DFT results

crystal; symmetry; system; method; remark; maximum site-projected spin moment [μB]
Mg1 Mn1 S2; No. 8; (010) surface plane, 3.6 Å thin film; GGA-PBE; not the ground state; 4.153
Mg5 O6 Zn1; No. 38; neutral Zn vacancy (VZn), 48-atom supercell; optB86b-vdW; -; 0.001